formula	symmetry	functional	result
SbTeI(40-1) surface	C2/m, monoclinic	r²SCAN+D4	surface energy σ 0.2 J m-2
InSbSe	Pm, monoclinic	MPB, on r²SCAN+rVV10 with the gap of HSE06	minimum center-to-center spacing of two waveguides at a wavelength of 1550 nm 1198 nm